First-principles data

Task: estimate the r2SCAN+D3(BJ) result for substitutional P on the Se site (next to 2 Ca and 4 La) in orthorhombic CaLa3Se4 (space group Cmmm, no. 65) (1 of 16 replaced).
Answer: electronic density of states near the Fermi level (within about 0.4 eV) 0.489 states/eV per atom